Calculated properties

zinc-blende aluminium arsenide [No. 216], -3% (001) biaxial strain; PBE; frequency of the lowest Γ-point optical mode (negative values denote imaginary frequencies): 355.8 cm^-1; mean electronic dielectric constant ε∞: 9.420; long-wavelength refractive index n∞ averaged over polarisation directions: 3.069 [experiment: unstrained AlAs (zincblende, F-43m): electronic permittivity 8.16, refractive index 3.3 (wavelength between 540 and 590 nm)]
Ti2NbMoS8 [C2/m]; GFN1-xTB (tight binding); frequency of the lowest Γ-point optical mode (negative values denote imaginary frequencies): -85.75 cm^-1
HgMnNi2 [No. 225]; PET-OMat-S (machine-learned potential); frequency of the lowest Γ-point optical mode (negative values denote imaginary frequencies): 149.5 cm^-1
α-tungsten silicide, -1.2% (001) biaxial strain; PBE; frequency of the lowest Γ-point optical mode (negative values denote imaginary frequencies): 270.8 cm^-1
In3GaAs4 [R3m], +0.8% biaxial strain in the (0001) plane; PBEsol; frequency of the lowest Γ-point optical mode (negative values denote imaginary frequencies): 35.55 cm^-1
GeSSe [No. 156], -1.6% (0001) biaxial strain; SevenNet-l3i5+D3(BJ) (machine-learned potential); frequency of the lowest Γ-point optical mode (negative values denote imaginary frequencies): 134.4 cm^-1
Al2InSbAs2 [No. 44]; PET-OMAD-S (machine-learned potential); frequency of the lowest Γ-point optical mode (negative values denote imaginary frequencies): 49.56 cm^-1
rhombohedral Sb [R-3m], -1% biaxial strain in the (0001) plane; PBE; frequency of the lowest Γ-point optical mode (negative values denote imaginary frequencies): 117.8 cm^-1